When CuZnGaS$_3$ (space group C222$_1$, #20) (temperature: 300, carriers: electrons, doping: 19) is calculated with r²SCAN's bands with HSE06's correction to the gap (with spin-orbit coupling), the theoretical E$_g$ (with SOC) is 2.37 eV.
We ran r2SCAN on LaYMo$_2$N$_6$ (space group Pbca, #61) and found that its calculated density is 5.41 g/cm^3, its E$_{hull}$ (compound itself excluded from the hull) is -36 meV per atom and its E$_{coh}$ per atom is 5.95 eV per atom.
We ran r²SCAN+rVV10 on YPd$_3$Bi$_3$ (space group C2/m, #12) and found that its calculated density is 10.58 g/cm^3, its E$_{hull}$ (compound itself excluded from the hull) is 188 meV per atom, its E$_{coh}$ per atom is 4.06 eV per atom and its DOS at E$_F$ is 0.49 per eV per atom.
We ran r2SCAN on Au$_2$GeMoO$_6$ (space group C222$_1$, #20) and found that its calculated density is 8.12 g/cm^3, its E$_{coh}$ per atom is 4.61 eV per atom and its DOS at E$_F$ is 0.094 per eV per atom.
When BiMgVO$_5$ (space group P2$_1$/c, #14) is calculated with r²SCAN+rVV10, the ΔH$_f$ is -2.4 eV per atom.
When Mn$_4$AlSnGe (space group P3m1, #156) is calculated with r2SCAN, the ΔH$_f$ is -0.1 eV per atom.
We ran r²SCAN+rVV10 on SrSn2O5 (space group Pbam) and found that its cell volume per atom is 14 Å^3/atom.
When Hf$_2$FeAl$_3$ (space group P6$_3$/mmc, #194) is calculated with r²SCAN with spin-orbit coupling in second variation, the orbital magnetic moment of the most magnetic atom (r2SCAN) is 0.076 μB.
When Ir2O3F (space group P2/m) is calculated with r2SCAN, the net magnetization is 0.0 Bohr magnetons per atom.
We ran r²SCAN+U+rVV10 on Co(CO$_3$)F (space group C2/c, #15) and found that its net magnetization is 0.0 Bohr magnetons per atom.
We ran r²SCAN+U+rVV10 on PbTiO$_2$ (space group P4/mmm, #123) (remark: the magnetic order is undecided) and found that its net magnetization is 0.0 Bohr magnetons per atom.
When Mg$_2$CoSe$_3$ (space group Cmc2$_1$, #36) is calculated with r²SCAN+U, the net magnetization is 0.0 Bohr magnetons per atom.
When CoGaTaS$_5$ (space group P3m1, #156) is calculated with r²SCAN+rVV10 (remark: the magnetic order is undecided), the maximum on-site magnetic moment is 0.32 μB, the μ_0M_s is 0.05 T, the absolute value of the spin polarization at E$_F$ is 63 % and the energy change from FM to the most stable non-FM ordering is 0.0 meV per magnetic atom.
When Y$_2$TiSnO$_6$ (space group P-6m2, #187) is calculated with r²SCAN+rVV10, the net magnetization is 0.0 Bohr magnetons per atom.
We ran r2SCAN on the (02-21) surface of ZrTi3CrMn3Fe4 (space group R3m) and found that its E$_{surf}$ is 2.4 J m⁻².
When K$_3$Ni$_3$GeTa$_3$O$_{17}$ (space group P3m1, #156) is calculated with the RPA on the volume (on r²SCAN's orbitals), the V$_0$ (RPA) is 11.03 Å^3/atom.